Simulation summary

[MACE-MPA-0+D3(BJ) (machine-learned potential)] Ga2TeSe (space group P-3m1), +2% biaxial strain in the (0001) plane: strain energy = 5.502 meV per atom, average of the two in-plane principal stresses (tension taken as positive) = 1.591 GPa